| compound | symmetry | system | method | remark | result |
|---|---|---|---|---|---|
| Si substituting for S in free-standing monolayer 1T-HfS2 | - | - | r2SCAN+rVV10+SOC | such values missed their lab check | charge-state transition level (0/2+) referenced to the VBM 1.06 eV; charge-state transition level (0/2+) under the CBM 0.50 eV; (+2/0) charge transition level relative to the vacuum level -5.58 eV |
| disilicon dinitride oxide | Cmc21 | Si-site As (AsSi) | HSE | a charge may not be stable; the carriers may be the host's own; the host's gap may be too narrow; this method missed its lab check | charge-state transition level (4-/3-) referenced to the VBM 6.57 eV; charge-state transition level (4-/3-) under the CBM 0.03 eV |